{"formula": "Cs2V5O13", "sg": "I4mm", "xc": "DFT-HSE06", "computed ε(lowest unoccupied) − ε(highest occupied) [eV]": 2.209, "maximum site-projected spin moment [μB]": 0.706}
{"formula": "BaBi2O6 (10-11) surface", "sg": "P-31m", "case": "film 7.4 angstroms in thickness", "xc": "r2SCAN+rVV10", "electron affinity χ [eV]": 4.99}
{"formula": "Y2Cu6Al", "sg": "P-3m1", "xc": "BLYP", "remark": "doubtful: it includes the strain energy of another functional's geometry", "ΔH_f [eV/atom]": -0.28}
{"formula": "TaW3SSe7", "sg": "Cm", "case": "Te substituting for Se (TeSe) (site 4 of 7), 14.3% Te doping", "xc": "r2SCAN+D3(BJ)", "average DOS within approximately ±0.4 eV of the Fermi level [states/eV per atom]": 0.280}
{"formula": "In2Al6AsSb7", "sg": "P3m1", "case": "neutral Sb monovacancy (VSb) (site 5 of 7), relative to the pure elements, supercell of 48 atoms", "xc": "MACE-MPA-0 (machine-learned potential)", "defect formation energy [eV]": 2.95}
{"formula": "CdHg4SeTe4", "sg": "P1", "xc": "SCAN", "remark": "doubtful: it includes the strain energy of another functional's geometry", "ΔH_f [eV/atom]": -0.23}
{"formula": "Zr2ZnGa3", "sg": "R-3m", "xc": "BEEF-vdW", "average DOS within approximately ±0.4 eV of the Fermi level [states/eV per atom]": 0.479}
{"formula": "CaTiF5", "sg": "C2/c", "case": "S substituting for F (SF) (site 1 of 3), 1 in every 20 substituted", "xc": "DFT-HSE06", "remark": "doubtful", "computed maximum bandgap in the neighbourhood of the Fermi energy [eV]": 1.342, "computed ε(lowest unoccupied) − ε(highest occupied) [eV]": 1.173}